Crystal  Space group  Case  Method  Remark  Result
amorphous indium zinc oxide with an atomic In:Zn ratio of 1:2  -  O atom (bonded to 2 In and 2 Zn; 2.85 Å from the defect) at an O vacancy holding one H (charge +1; as H on metal; the missing O was bonded to 5 Zn; nearest metals Zn at 1.9 Å, Zn at 2.0 Å, Zn at 2.1 Å, Zn at 2.4 Å and Zn at 2.5 Å)  r2SCAN meta-GGA  not checked against measurements; a learned potential made the glass; without the cell's charged background, about 0.2 eV higher per unit of positive charge; with the core hole its sign may differ  initial-state O 1s binding energy relative to the average for oxygen in the defect-free film 0.24 eV; initial-state chemical shift of the O 1s XPS binding energy from the same atom's defect-free value 0.16 eV
the reaction SiH4* + F* → SiH3* + HF* on Si-terminated TaSi2(10-12) precovered with 15.7 F per nm²  -  1.53 nm² cell  harmonic transition-state theory on rev-vdW-DF2  this method missed its lab check on clean surfaces' barriers; the surface itself rearranges; the layer rearranges into a lower form than its reference; an adsorbed state may be short-lived; it may split as it lands; the layer rearranges into a higher form than its reference, and a lower one may exist; the layer has a lower arrangement that the search missed; the search may have missed a lower arrangement of the layer; may include a further rebuilding of the surface; a lower path, on which other bonds change too, may exist  base-10 logarithm of the per-site forward rate constant in s⁻¹ at 200 °C and unit coverages -20.3; base-10 logarithm of the per-site forward rate constant in s⁻¹ at 300 °C and unit coverages -14.8; base-10 logarithm of the per-site forward rate constant in s⁻¹ at 400 °C and unit coverages -10.9
initially bare monoclinic HfO2(-111), then modified (O replaced by 2 Cl: 5.3 per nm²)  -  recoil ejection of HfCl2 from the surface, kick along the outward normal to the group HfCl2 as a whole with ligands that it shared with its neighbours, which has 4 Hf-O and 2 Cl-Hf bonds to the surface and whose Hf lies 5.73 Å below the highest atom, 1.31 nm² cell at 0 K, one trajectory after a recoil of 19.99 eV, the departing fragment being the kicked atoms with any ligands that hung on them, less any that have broken away  r2SCAN molecular dynamics  may be off, as the trajectory didn't conserve energy well  F_restore on the departing fragment, t = 131.86 fs 3.15 eV/Å; F_restore on the departing fragment, t = 165.13 fs -1.41 eV/Å; F_restore on the departing fragment, t = 204.48 fs -2.07 eV/Å; F_restore on the departing fragment, t = 243.48 fs -0.99 eV/Å; F_restore on the departing fragment, t = 282.48 fs 1.72 eV/Å; F_restore on the departing fragment, t = 321.48 fs 3.49 eV/Å
a Si vacancy with 4 N in place of 4 C beside it near the interface of nitrided SiO2 on the polar faces of 4H-SiC  -  3.2 Å into the 4H-SiC from interface 1, the Si face, (0001), of 4H-SiC against nitrided SiO2  TASK  one site in one model; the same calculation in HSE06 missed its lab check  trap energy ET − EV for the +2/0 transition, with EV of 4H-SiC 0.16 eV
interfacial diffusion of Mg at the Ru(0001)/TiN(111) coincidence interface with Ti-terminated TiN  -  coincidence-site match of 16:13 surface cells, θ = 13.9°, TiN strain 0.3%, 0.3%  RPBE  the same calculation in r2SCAN missed its lab check; an idealized interface  relative energy of substitutional Mg, referenced to the most stable Mg state there 0.00 eV; ΔE(Mg_Ru–V_Ru) vs. the lowest-energy Mg configuration there 1.46 eV
rutile GeO₂  -  point defect N_O, total magnetic moment 0 μB for q = +3 and 1 μB for q = +2  HISS  it has rearranged away from the named sites; one charge is never the lowest (negative U); the same atoms are lower as another defect  configuration coordinate displacement ΔQ for the +3/+2 transition 5.35 amu^½ Å; ΔR_max between charge states +3 and +2 0.68 Å
hexagonal GaN  #186  Ge on Ga's site at the threading edge (a-type) dislocation, Burgers vector 1/3⟨11-20⟩, line along [0001], glide plane (1-100), core structure: 8 ring, one defect per 10.4 Å of line  dielectric-dependent r2SCAN hybrid on r2SCAN geometries  the same calculation in r2SCAN missed its lab check in Si; the clean core has a lower form, which was corrected for  defect–dislocation interaction energy at defect charge q = +1, with attraction counted as positive 0.55 eV
(101) surface of α-cristobalite SiO₂ with OCH₃ at a coverage of 4.9 nm⁻²  -  Cl atom (in Cl3Si; bonded to Si; one of 3 alike) of reacted SiCl4 (split into Cl3Si (on O) and CH3Cl (with CH3 from the slab, with no bond to the surface)), θ = 0.61 nm⁻²  r2SCAN+rVV10  other products may be lower  bond length d(Cl-Si) 2.03 Å; z − z(top heavy atom of the adsorbate-free surface) 1.9 Å
elementary step CHCHNH* → CHCHN* + H* at the Co/Si-terminated (110) surface of CoSi₂  -  -  optB88-vdW//rev-vdW-DF2  the same calculation in rev-vdW-DF2 missed its lab check  activation barrier relative to the adsorbed reactant 1.47 eV
shorted parallel-plate capacitor made of (0001)-oriented WZ Al₀.₆₇Sc₀.₃₃N and (111)-oriented, titanium-terminated TiN electrodes  -  8 cation planes thick, ordered alloy with zigzag chains of the rarer cation, rock-salt TiN strained to fit the film, abrupt single-domain model, with Sc in place of all the outermost cations at its top interface, polarized toward the top interface, at the interface that the polarization points away from  r2SCAN+rVV10  not checked against measurements; the electrode is strained by up to 5.6%  number of contacts per unit area between film Sc and electrode Ti atoms 14.5 per nm²; min. contact length (film Sc to electrode Ti) 2.69 Å; average Sc(film)–Ti(electrode) contact distance 3.18 Å
diamond-cubic Ge  -  point defect Cr_Ge, at the measured lattice, charge 0, spin 1, about Td symmetry, nucleus: Ge with 4 Ge at 2.45 Å, 6.21 Å from the atom with the most spin, mean of 12 alike  PBEsol on HSE06 geometries  may be spin-contaminated  Voronoi spin population of the atom -0.011 electrons
wz-Zn₀.₆₇Mg₀.₃₃O with Si and compensating vacancies on 4.17% and 4.17% of the cation lattice sites, respectively  -  unstressed single-domain crystal, disorder represented by a single Zn₂₈Mg₁₆Si₂O₄₈ quasirandom cell  r2SCAN meta-GGA  the same calculation in r2SCAN+rVV10 missed its lab check  d33 15.8 pm/V; d31 -6.6 pm/V; d15 -10.0 pm/V; d33,f with in-plane substrate clamping, along c 8.66 pm/V